Calculated properties

r2SCAN-D4//ωB97X-D3(BJ) gives the gas-phase ligand exchange HfI4 + TiCl4 → HfClI3 + TiCl3I (remark: not checked against measurements) an enthalpy change of the reaction at 298 K of -7.2 kJ mol⁻¹. PW6B95-D3(BJ)//ωB97X-D3(BJ) predicts that the gas-phase reaction Ru(cyclo[CHCHCHCHN])(EtCp) + SiF(OSiH3)3 → Ru(cyclo[CHCHCHCHN])F + Si(OSiH3)3(cyclo[C(CH2CH3)CHCHCHCH]) (second reactant: a molecular model of a fluoride; surface modeled: silica) (remark: not checked against measurements) has an enthalpy change of the reaction at 298 K of 398.0 kJ mol⁻¹. r2SCAN-D4//ωB97X-D3(BJ) predicts that the gas-phase oxidative addition RhH(PF3)3 + N2H4 → RhH(NH2)2(PF3)3 (remark: the same calculation in ωB97M-V missed its lab check on transition metals' reaction enthalpies; a species has a lower, rearranged form; a species is a high-lying quintet, not what would really form) has an enthalpy change of the reaction at 298 K of 327.7 kJ mol⁻¹. PW6B95-D3(BJ)//ωB97X-D3(BJ) predicts that the gas-phase reaction InHF2 + H2 → InH2F + HF has an enthalpy change of the reaction at 298 K of 44.8 kJ mol⁻¹. ωB97M-V//ωB97X-D3(BJ) predicts that gas-phase ligand exchange between ScCl3 and In(CH3)3 to form Sc(CH3)Cl2 and In(CH3)2Cl (remark: not checked against measurements) has an enthalpy change of the reaction at 298 K of 52.2 kJ mol⁻¹, a ΔGr at 1 bar and 100 °C of 46.9 kJ mol⁻¹, a ΔGr at 1 bar and 200 °C of 45.4 kJ mol⁻¹, a ΔGr at 1 bar and 300 °C of 43.8 kJ mol⁻¹ and a ΔGr at 1 bar and 400 °C of 42.2 kJ mol⁻¹. ωB97M-V//ωB97X-D3(BJ) gives the oxidative addition reaction CoCl2 + N2H4 → Co(NH2)2Cl2 in the gas phase (remark: this method missed its lab check on transition metals' reaction enthalpies; a ground state's spin is unsure) an enthalpy change of the reaction at 298 K of 63.5 kJ mol⁻¹, a ΔGr at 1 bar and 100 °C of 108.1 kJ mol⁻¹, a ΔGr at 1 bar and 200 °C of 119.8 kJ mol⁻¹, a ΔGr at 1 bar and 300 °C of 131.0 kJ mol⁻¹ and a ΔGr at 1 bar and 400 °C of 141.9 kJ mol⁻¹. PBE0-D3(BJ)//ωB97X-D3(BJ) predicts that the addition reaction OsO4 + HF → OsO3(OH)F in the gas phase (remark: not checked against measurements) has an enthalpy change of the reaction at 298 K of 56.0 kJ mol⁻¹. PW6B95-D3(BJ)//ωB97X-D3(BJ) gives the gas-phase reaction MoCp2 + Si(OH)(OSiH3)3 → MoH(OSi(OSiH3)3)Cp2 (second reactant: a molecular model of a lone silanol; surface modeled: silica) (remark: not checked against measurements) an enthalpy change of the reaction at 298 K of -138.2 kJ mol⁻¹. PBE0-D3(BJ)//ωB97X-D3(BJ) predicts that the gas-phase oxidative addition Ir(EtCp) + SiHCl3 → IrH(SiCl3)(EtCp) (remark: the same calculation in ωB97M-V missed its lab check on transition metals' reaction enthalpies; strong spin-orbit coupling is left out; an atom bridges the metal and another atom in the product) has an enthalpy change of the reaction at 298 K of -367.1 kJ mol⁻¹. CCSD(T)//ωB97X-D3(BJ) gives the gas-phase reaction RuF5 + HCl → RuClF4 + HF (remark: the same calculation in ωB97M-V missed its lab check on transition metals' reaction enthalpies) an enthalpy change of the reaction at 298 K of -70.7 kJ mol⁻¹. ωB97M-V//ωB97X-D3(BJ) gives the gas-phase protolysis Rh(C2H4)2(acac) + PH3 → Rh(C2H4)2(PH2) + Hacac (Hacac: acetylacetone (enol), acac: acetylacetonate) (remark: this method missed its lab check on transition metals' reaction enthalpies) an enthalpy change of the reaction at 298 K of 86.4 kJ mol⁻¹, a ΔGr at 1 bar and 100 °C of 68.2 kJ mol⁻¹, a ΔGr at 1 bar and 200 °C of 62.6 kJ mol⁻¹, a ΔGr at 1 bar and 300 °C of 56.9 kJ mol⁻¹ and a ΔGr at 1 bar and 400 °C of 51.2 kJ mol⁻¹. ωB97M-V//ωB97X-D3(BJ) gives the gas-phase reaction NbCl5 + HBr → NbBrCl4 + HCl (remark: this method missed its lab check on transition metals' reaction enthalpies) an enthalpy change of the reaction at 298 K of 0.7 kJ mol⁻¹, a ΔGr at 1 bar and 100 °C of -2.0 kJ mol⁻¹, a ΔGr at 1 bar and 200 °C of -2.7 kJ mol⁻¹, a ΔGr at 1 bar and 300 °C of -3.3 kJ mol⁻¹ and a ΔGr at 1 bar and 400 °C of -4.0 kJ mol⁻¹. ωB97M-V//ωB97X-D3(BJ) gives the gas-phase silylation reaction NiCl2 + Si2Cl6 → Ni(SiCl3)Cl + SiCl4 (remark: not checked against measurements; an atom bridges the metal and another atom in the product) an enthalpy change of the reaction at 298 K of 4.6 kJ mol⁻¹, a ΔGr at 1 bar and 100 °C of 3.0 kJ mol⁻¹, a ΔGr at 1 bar and 200 °C of 1.6 kJ mol⁻¹, a ΔGr at 1 bar and 300 °C of 0.0 kJ mol⁻¹ and a ΔGr at 1 bar and 400 °C of -1.7 kJ mol⁻¹. r2SCAN-D4//ωB97X-D3(BJ) predicts that Rh(acac)(cod)(g) + H2O2(g) → Rh(OOH)(cod)(g) + Hacac(g) (Hacac: acetylacetone (enol), acac: acetylacetonate, cod: 1,5-cyclooctadiene) (remark: the same calculation in ωB97M-V missed its lab check on transition metals' reaction enthalpies) has an enthalpy change of the reaction at 298 K of 85.0 kJ mol⁻¹. PW6B95-D3(BJ)//ωB97X-D3(BJ) predicts that gas-phase ligand exchange between Mo(CH3)Cl4 and Al(CH3)3 to form Mo(CH3)2Cl3 and Al(CH3)2Cl (remark: not checked against measurements) has an enthalpy change of the reaction at 298 K of -83.6 kJ mol⁻¹. PBE0-D3(BJ)//ωB97X-D3(BJ) predicts that the insertion WF6(g) + GeH2(g) → W(GeH2F)F5(g) (remark: the same calculation in ωB97M-V missed its lab check on transition metals' reaction enthalpies) has an enthalpy change of the reaction at 298 K of -77.5 kJ mol⁻¹. r2SCAN-D4//ωB97X-D3(BJ) gives gas-phase ligand exchange between MoH3Cl2 and BH3 to form MoH4Cl and BH2Cl (remark: not checked against measurements) an enthalpy change of the reaction at 298 K of 56.1 kJ mol⁻¹. ωB97M-V//ωB97X-D3(BJ) predicts that the protolytic cleavage of a ligand from GaF3 by (CH3)2NNH2 yielding Ga(CH3N(CH3)NH)F2 and HF in the gas phase has an enthalpy change of the reaction at 298 K of 25.3 kJ mol⁻¹, a ΔGr at 1 bar and 100 °C of 32.9 kJ mol⁻¹, a ΔGr at 1 bar and 200 °C of 35.6 kJ mol⁻¹, a ΔGr at 1 bar and 300 °C of 38.2 kJ mol⁻¹ and a ΔGr at 1 bar and 400 °C of 40.8 kJ mol⁻¹. PW6B95-D3(BJ)//ωB97X-D3(BJ) predicts that the vapor-phase abstraction reaction of RhH(PF3)4 with hydrogen atoms producing Rh(PF3)4 and H2 (remark: the same calculation in ωB97M-V missed its lab check on transition metals' reaction enthalpies) has an enthalpy change of the reaction at 298 K of -121.9 kJ mol⁻¹. PW6B95-D3(BJ)//ωB97X-D3(BJ) gives the gas-phase protolysis Mo((CH3)3CN)2Cl2 + N2H4 → Mo((CH3)3CN)2(NH2NH)Cl + HCl (remark: the same calculation in ωB97M-V missed its lab check on transition metals' reaction enthalpies) an enthalpy change of the reaction at 298 K of 42.1 kJ mol⁻¹. CCSD(T)//ωB97X-D3(BJ) predicts that the gas-phase ligand exchange ReF6 + Al(C2H5)3 → Re(C2H5)F5 + Al(C2H5)2F (remark: not checked against measurements; strong spin-orbit coupling is left out) has an enthalpy change of the reaction at 298 K of -149.7 kJ mol⁻¹. PW6B95-D3(BJ)//ωB97X-D3(BJ) predicts that the gas-phase abstraction Ru(cymene)(tmm) + F → Ru(cyclo[C(CH(CH3)2)CHCHC(CH2)CHCH])(tmm) + HF (cymene: p-cymene, tmm: trimethylenemethane) (remark: the same calculation in ωB97M-V missed its lab check on transition metals' reaction enthalpies) has an enthalpy change of the reaction at 298 K of -185.7 kJ mol⁻¹. PW6B95-D3(BJ)//ωB97X-D3(BJ) gives the gas-phase abstraction by O from Sc(N(CH3)2)3, giving Sc(CH3NCH2)(N(CH3)2)2 + OH (remark: the same calculation in ωB97M-V missed its lab check on transition metals' reaction enthalpies) an enthalpy change of the reaction at 298 K of -94.8 kJ mol⁻¹. PBE0-D3(BJ)//ωB97X-D3(BJ) predicts that the gas-phase protolysis WHCp2Cl + HCl → WCp2Cl2 + H2 (remark: the same calculation in ωB97M-V missed its lab check on transition metals' reaction enthalpies) has an enthalpy change of the reaction at 298 K of -38.2 kJ mol⁻¹. ωB97M-V//ωB97X-D3(BJ) gives the gas-phase oxidative addition Ir(C2H4)Cp + CH4 → IrH(C2H4)(CH3)Cp (remark: this method missed its lab check on transition metals' reaction enthalpies) an enthalpy change of the reaction at 298 K of -98.1 kJ mol⁻¹, a ΔGr at 1 bar and 100 °C of -42.8 kJ mol⁻¹, a ΔGr at 1 bar and 200 °C of -28.0 kJ mol⁻¹, a ΔGr at 1 bar and 300 °C of -13.5 kJ mol⁻¹ and a ΔGr at 1 bar and 400 °C of 0.9 kJ mol⁻¹. CCSD(T)//ωB97X-D3(BJ) gives the gas-phase protolysis Pt(CH3)2Cp(OH) + H2O → Pt(CH3)Cp(OH)2 + CH4 (remark: the same calculation in ωB97M-V missed its lab check on transition metals' reaction enthalpies) an enthalpy change of the reaction at 298 K of 35.4 kJ mol⁻¹. PBE0-D3(BJ)//ωB97X-D3(BJ) predicts that the gas-phase abstraction Rh(MeCp)(chd) + Cl → Rh(cyclo[C(CH2)CHCHCHCH])(chd) + HCl (chd: 1,3-cyclohexadiene) (remark: the same calculation in ωB97M-V missed its lab check on transition metals' reaction enthalpies) has an enthalpy change of the reaction at 298 K of -55.3 kJ mol⁻¹. PW6B95-D3(BJ)//ωB97X-D3(BJ) predicts that the bimolecular gas-phase abstraction step CH3 + Hf(CH3O)4 → CH4 + Hf(CH3O)3(HCHO) (remark: the same calculation in ωB97M-V missed its lab check on transition metals' reaction enthalpies) has an enthalpy change of the reaction at 298 K of -51.7 kJ mol⁻¹. ωB97M-V//ωB97X-D3(BJ) predicts that the oxidative addition reaction RhCl(CO)2 + PH3 → RhH(PH2)Cl(CO)2 in the gas phase (remark: this method missed its lab check on transition metals' reaction enthalpies; a species has a lower, rearranged form; the bond is only partly broken in the product) has an enthalpy change of the reaction at 298 K of -49.9 kJ mol⁻¹, a ΔGr at 1 bar and 100 °C of 6.1 kJ mol⁻¹, a ΔGr at 1 bar and 200 °C of 21.4 kJ mol⁻¹, a ΔGr at 1 bar and 300 °C of 36.4 kJ mol⁻¹ and a ΔGr at 1 bar and 400 °C of 51.3 kJ mol⁻¹. PBE0-D3(BJ)//ωB97X-D3(BJ) gives the gas-phase reaction SiBr3F + HF → SiBr2F2 + HBr an enthalpy change of the reaction at 298 K of -50.9 kJ mol⁻¹. r2SCAN-D4//ωB97X-D3(BJ) gives the gas-phase silylation RuF5 + Si2Cl6 → Ru(SiCl3)F4 + SiCl3F (remark: not checked against measurements; a species has a lower, rearranged form) an enthalpy change of the reaction at 298 K of -262.6 kJ mol⁻¹. PW6B95-D3(BJ)//ωB97X-D3(BJ) gives the gas-phase protolysis SiH3N(CH3)2 + CH3C(O)OH → SiH3OC(CH3)(O) + HN(CH3)2 an enthalpy change of the reaction at 298 K of -34.8 kJ mol⁻¹.